crystal  symmetry  method  V/N [Å^3/atom]
Ce4 Cu3 In2 Pt1  #38  PBEsol  21.6
Ge3 P8 Sn5  #8  r2SCAN+D3(BJ)  24.7
Co2 Fe4 Ti7  #12  EAM (force field)  14.4
Ag4 Cu1 In1  #123  r2SCAN+D3(BJ)  16.8
Br2 Cl2 Hf1 I2 Zr1  #5  rev-vdW-DF2  31.8
FeTeS  P2/m  r2SCAN  17.9
Cd1 O3 Zn2  #36  HSE06  13.2
Cu1 Ni1  #62  MACE-MPA-0 (machine-learned potential)  11.4
Bi1 Cd4 P2 Rb1  #12  PBEsol  27.4
Ir4 Pb1 Sn3  #44  r2SCAN  19.9
Si2 Sn2 Ti6 Zr1  #160  OFR2  17.4
Ni1 Zn3 Zr4  #123  SevenNet-0 (machine-learned potential)  18.1
Hf3 O1 P3 Zr1  #74  PBEsol  16.1
Al3Ga3P5As  P1  HSE06  20.9
Sc2Hf3Zr3N8  Fmmm  PBEsol  11.5
Co1 Hf2 Ni6  #12  PET-OMat-S (machine-learned potential)  12.6